Calculated properties

sublimation Zn(C4H7)2(s) → Zn(C4H7)2(g) (C4H7 has SMILES [CH-]=C(C)C), chain structure, space group P21, 16 formula units per primitive cell by r²SCAN+rVV10//rev-vdW-DF2 (remark: the same calculation in rev-vdW-DF2 missed its lab check on differences between like compounds) -> sublimation energy at 0 K without ZPE 115.5 kJ/mol, enthalpy of sublimation at 298 K, estimated as the static sublimation energy minus 2RT 110.6 kJ/mol
solid Al(C14H23N2O2)(Me)2 (C14H23N2O2 has SMILES CC(C1=NC(C(C)C)CO1)=C1[N-]C(C(C)C)CO1), P212121 molecular crystal, primitive cell of 8 formula units by PBE0-D4//rev-vdW-DF2 (remark: the same calculation in rev-vdW-DF2 missed its lab check on differences between like compounds) -> sublimation energy at 0 K without ZPE 103.3 kJ/mol, enthalpy of sublimation at 298 K, estimated as the static sublimation energy minus 2RT 98.4 kJ/mol, D4 London dispersion contribution to the sublimation energy (no vibrations) 111.0 kJ/mol
solid Fe(C13H12O) (C13H12O has SMILES [O-]C(CC[c-]1cccc1)=C1C=CC=C1), P21/c molecular crystal with 4 formula units in the primitive unit cell by PBE0-D4//rev-vdW-DF2 (remark: the same calculation in rev-vdW-DF2 missed its lab check on differences between like compounds) -> sublimation energy at 0 K without ZPE 101.8 kJ/mol, enthalpy of sublimation at 298 K, estimated as the static sublimation energy minus 2RT 96.8 kJ/mol, D4 London dispersion contribution to the sublimation energy (no vibrations) 95.4 kJ/mol
sublimation 1/2 Zn2(C7H14NS2)4(s) → ZnC14H28N2S4(g) (C7H14NS2 has SMILES CCCCN(CC)C(=S)[S-]), molecular crystal, space group Pbca, 4 formula units per primitive cell, an ordered model of a disordered crystal by r²SCAN+rVV10//rev-vdW-DF2 (remark: the same calculation in rev-vdW-DF2 missed its lab check on differences between like compounds) -> sublimation energy at 0 K without ZPE 178.2 kJ/mol, enthalpy of sublimation at 298 K, estimated as the static sublimation energy minus 2RT 173.3 kJ/mol
OsOF5(s), molecular crystal, orthorhombic Pna2_1, primitive cell with 4 formula units by PBE0-D4//rev-vdW-DF2 (remark: the same calculation in rev-vdW-DF2 missed its lab check on differences between like compounds) -> sublimation energy at 0 K without ZPE 48.6 kJ/mol, ΔH_sub(298 K) 43.6 kJ/mol, D4 London dispersion contribution to the sublimation energy (no vibrations) 48.2 kJ/mol
sublimation Al2(C9H14N2)2(Me)2(s) → Al2(C9H14N2)2(Me)2(g) (C9H14N2 has SMILES CC(C)(C)[N-]Cc1ccc[n-]1), P21/c molecular crystal with 4 formula units in the primitive unit cell by PBE0-D4//rev-vdW-DF2 (remark: the same calculation in rev-vdW-DF2 missed its lab check on differences between like compounds) -> sublimation energy at 0 K without ZPE 127.5 kJ/mol, enthalpy of sublimation at 298 K, estimated as the static sublimation energy minus 2RT 122.5 kJ/mol, D4 London dispersion contribution to the sublimation energy (no vibrations) 134.7 kJ/mol
solid Mo(C13H28N3)(NtBu)2Cl (C13H28N3 has SMILES CC(C)N=C([N-]C(C)C)N(C(C)C)C(C)C), molecular crystal, space group P-1, Z = 2 in the primitive cell, hypothetical structure based on the W analogue by r²SCAN+rVV10//rev-vdW-DF2 (remark: the same calculation in rev-vdW-DF2 missed its lab check on differences between like compounds) -> sublimation energy at 0 K without ZPE 142.1 kJ/mol, enthalpy of sublimation at 298 K, estimated as the static sublimation energy minus 2RT 137.1 kJ/mol
solid Bi(C3HF6O)3(py)2 (C3HF6O has SMILES [O-]C(C(F)(F)F)C(F)(F)F), molecular crystal, space group P32, 3 formula units per primitive cell by r²SCAN+rVV10//rev-vdW-DF2 (remark: the same calculation in rev-vdW-DF2 missed its lab check on differences between like compounds) -> sublimation energy at 0 K without ZPE 181.9 kJ/mol, ΔH_sub(298 K) 176.4 kJ/mol
solid Ca(C12H26O6)(hfac)2 (C12H26O6 has SMILES COCCOCCOCCOCCOCCOC), molecular crystal, space group C2/c, Z = 4 in the primitive cell, hypothetical structure based on the Ba analogue by rev-vdW-DF2 (remark: this method missed its lab check on differences between like compounds; this functional's sublimation energies depend on the pseudopotentials) -> sublimation energy at 0 K without ZPE 143.1 kJ/mol, enthalpy of sublimation at 298 K, estimated as the static sublimation energy minus 2RT 138.1 kJ/mol, intermolecular cohesive energy (molecules fixed in their crystal conformation) 162.7 kJ/mol, single-molecule energy change on optimisation in vacuo from the solid-state geometry -19.6 kJ/mol
solid Dy(hfac)3(C4H6N2)2 (C4H6N2 has SMILES Cn1ccnc1), disordered molecular crystal modeled as ordered, space group C2/c, 2 formula units in the primitive cell by r²SCAN-D4//rev-vdW-DF2 (remark: the same calculation in rev-vdW-DF2 missed its lab check on differences between like compounds; the volume may be wrong, to judge by measurements) -> sublimation energy at 0 K without ZPE 162.1 kJ/mol, ΔH_sub(298 K) 155.2 kJ/mol, D4 London dispersion contribution to the sublimation energy (no vibrations) 93.4 kJ/mol
solid Ta(C5Me5)2H3, P21/c molecular crystal with 8 formula units in the primitive unit cell by r²SCAN+rVV10//rev-vdW-DF2 (remark: the same calculation in rev-vdW-DF2 missed its lab check on differences between like compounds) -> sublimation energy at 0 K without ZPE 124.9 kJ/mol, enthalpy of sublimation at 298 K, estimated as the static sublimation energy minus 2RT 119.9 kJ/mol
solid Rh(C12H21Si)(C5H11Si)2 (C12H21Si has SMILES Cc1c(C)c([Si](C)(C)C)[c-](C)c1C, C5H11Si has SMILES [CH-]=C[Si](C)(C)C), P212121 molecular crystal, primitive cell of 4 formula units by r²SCAN+rVV10//rev-vdW-DF2 (remark: the same calculation in rev-vdW-DF2 missed its lab check on differences between like compounds) -> sublimation energy at 0 K without ZPE 137.3 kJ/mol, enthalpy of sublimation at 298 K, estimated as the static sublimation energy minus 2RT 132.3 kJ/mol